DFT-LDA predicts that In2Ag2Au (space group #41) (at 8 GPa) (remark: doubtful) has a near-Fermi-level density of states (DOS, window half-width ≈ 0.2 eV) of 0.368 states/eV per atom.

DFT (PBE) predicts that Cu2HgCa3O6 (space group #10) has a volume per atom of 13.2 Å³/atom.

DFT (PBE) predicts that D023 hafnium trialuminide (space group #139) has a volume per atom of 17.2 Å³/atom.

SevenNet-0 (machine-learned potential) gives Ni3PtGeSi3 (space group #6) a bulk modulus K of 154 GPa.

PET-OMAD-S (machine-learned potential) predicts that Na4AsBr (space group #139) (-2% biaxial strain in the (001) plane) has a lowest Γ-point phonon frequency excluding acoustic modes (imaginary reported as negative) of 29.40 cm-1.

DFT (PBEsol) predicts that PbSn3In4 (space group #121) has a computed bandgap of 0.00 eV.

DFT-LDA gives Li2OsFeN6 (space group R-3) (at 4 GPa) a near-Fermi-level density of states (DOS, window half-width ≈ 0.2 eV) of 0.667 states/eV per atom and a largest on-site spin moment of 0.001 μB.

PET-MAD-S 1.6 (machine-learned potential) gives SnSi5C4Ge2 (space group #156) (+3% biaxial strain in the (10-10) plane) a volume per atom of 14.9 Å³/atom.

DFT-LDA gives Ta2SrNaO6 (space group #65) (+2% biaxial strain in the (001) plane, other dimensions held) an average distance from each atom to its closest neighbor of 2.147 Å, a d_min(O–first shell) of 1.993 Å and a largest O–ligand distance in the first coordination shell of 2.005 Å.

PBEsol+D3 predicts that Al2Ga2N3As (space group #6) (remark: doubtful: it includes the strain energy of another functional's geometry) has a heat of formation of -0.58 eV atom⁻¹.

DFT (PBE) predicts that Sr2Li2CTe (space group #31) has a harmonic mean of the directional hole effective masses of 0.431 m0.

r2SCAN+rVV10 predicts that PbGe3 (space group #115) has a volume per atom of 26.8 Å³/atom.

EAM (force field) predicts that Ni4PtPdFe2 (space group #25) has a lowest Γ-point phonon frequency excluding acoustic modes (imaginary reported as negative) of 104.0 cm-1.

DFT (PBE) gives Hf2Co (space group #225) a lowest Γ-point phonon frequency excluding acoustic modes (imaginary reported as negative) of 153.5 cm-1.

When Sc3AlN (Pm-3m) is measured, the Young's modulus is 249 GPa (cubic). DFT-LDA gives Sc3AlN (space group Pm-3m) a near-Fermi-level density of states (DOS, window half-width ≈ 0.2 eV) of 0.435 states/eV per atom, a Hill shear modulus of 96.14 GPa, a polycrystalline Young's modulus (Hill) of 228.7 GPa, an elastic stiffness coefficient c11 of 259.5 GPa, an elastic stiffness coefficient c12 of 54.41 GPa and an elastic stiffness coefficient c44 of 92.11 GPa.

PBE+U predicts that Cr4Cu3SrO12 (space group #204) has a largest on-site spin moment of 2.810 μB.

WC predicts that Ti2BaKO6 (space group #123) (+0.8% biaxial strain in the (001) plane) has a near-Fermi-level density of states (DOS, window half-width ≈ 0.2 eV) of 0.482 states/eV per atom.

DFT (PBEsol) gives wurtzite zinc(II) selenide (space group #186) (+3% biaxial strain in the (0001) plane, other dimensions held) a lowest Γ-point phonon frequency excluding acoustic modes (imaginary reported as negative) of 50.36 cm-1.

SevenNet-l3i5 (machine-learned potential) predicts that ZnHgSe2 (space group #156) (+2% uniaxial strain along [0001]) has an energy relative to the unstrained structure of 2.338 meV/atom and a uniaxial stress (tension positive) of 1.387 GPa.

MACE-MPA-0+D3(BJ) (machine-learned potential) gives Ba3Sn2O7 (space group I4/mmm) a bulk modulus K of 118 GPa.

DFT (PBE) gives SrSnCrNbO6 (space group F-43m) (remark: not the ground state) a lattice parameter along the a axis of 7.943 Å, a density of 5.927 g/cm^3 and an average distance from each atom to its closest neighbor of 2.147 Å.

DFT (PBE) predicts that Zn13Fe (space group #12) (+1.5% shear strain between [100] and [010]) has a near-Fermi-level density of states (DOS, window half-width ≈ 0.4 eV) of 0.295 states/eV per atom.

PBE0@PBE predicts that a sheet of PbO (+1% uniaxial strain along a shortest lattice vector) has a computed bandgap of 4.47 eV.

vdW-DF2 gives Ga3InSe3S (space group #156) (+1.5% uniaxial strain along [1-100]) a volume per atom of 29.2 Å³/atom.

DFT-LDA predicts that Fe3AlB (space group Pm-3m) (on the lattice of Fe3AlC) has a computed bandgap of 0.00 eV.

PET-OMat-S (machine-learned potential) predicts that TiCaCl5 (space group #15) has a heat of formation of -2.06 eV atom⁻¹.

MACE-MPA-0 (machine-learned potential) gives MgHg4SeTe4 (space group #82) (+1.5% uniaxial strain along [110], other dimensions held) an energy relative to the unstrained structure of 1.338 meV/atom and a uniaxial stress (tension positive) of 0.807 GPa.

optB88-vdW gives TiSiO4 (space group P2) (remark: doubtful) a harmonic mean of the directional hole effective masses of 2.748 m0.

MACE-MPA-0 (machine-learned potential) gives PdIrGeSi (space group #6) (+2.4% biaxial strain in the (100) plane) an energy relative to the unstrained structure of 14.21 meV/atom and a mean biaxial stress (tension positive) of 5.896 GPa.

r2SCAN+D3(BJ)-ATM gives γ-InSe (space group R3m) a Hill shear modulus of 14.50 GPa, a polycrystalline Young's modulus (Hill) of 36.60 GPa, an elastic stiffness coefficient c11 of 70.19 GPa, an elastic stiffness coefficient c12 of 22.61 GPa and an elastic stiffness coefficient c13 of 10.90 GPa.

DFT-LDA predicts that L11 PtCu (space group R-3m) (+0.5% biaxial strain in the (0001) plane) (remark: doubtful) has a near-Fermi-level density of states (DOS, window half-width ≈ 0.2 eV) of 0.416 states/eV per atom.

HSE06 hybrid DFT predicts that Cd2SSe (space group #156) (on the lattice of Hg2SSe) has a computed minimum vertical band gap of 1.706 eV.